Calculated properties

- free-standing (101) slab of polar orthorhombic (Pca21) Hf0.5Zr0.5O2 with 8 cation layers, both faces modified, each with 2 × (2 F replacing one O) per 37 Å² cell, Hf and Zr occupying alternate planes, polar along c: PBEsol on r2SCAN+rVV10 geometries (remark: not checked against measurements) energy of the crystal that it was cut from relative to the bulk monoclinic (P21/c) phase 55.2 meV per cation
- free-standing (001) slab of polar orthorhombic (Pca21) HfO2 with 7 cation layers, polar axis: c, adsorbates: none, face labels: as-cut polarization: r2SCAN on r2SCAN+rVV10 geometries (remark: not checked against measurements) energy of the crystal that it was cut from relative to the bulk monoclinic (P21/c) phase 61.7 meV per cation
- free-standing (111) slab of polar orthorhombic (Pca21) ZrO2 with 5 cation layers, top and bottom surfaces each with 1 adsorbed HCl per 46 Å² cell, polar direction c: LDA on r2SCAN+rVV10 geometries (remark: not checked against measurements) energy of the crystal that it was cut from relative to the bulk monoclinic (P21/c) phase 40.1 meV per cation